Fe in Im-3m, in shear on (123) along [-1-11], other stresses relaxed by DFT (PBEsol) -> d(Fe–Fe) (most elongated Fe–Fe bond, shear strain γ = 17.5%) 3.084 Å, d(Fe–Fe) (most elongated Fe–Fe bond, shear strain γ = 18.7%) 3.104 Å, d(Fe–Fe) (most elongated Fe–Fe bond, shear strain γ = 21%) 3.142 Å, d(Fe–Fe) (most elongated Fe–Fe bond, shear strain γ = 24.5%) 3.198 Å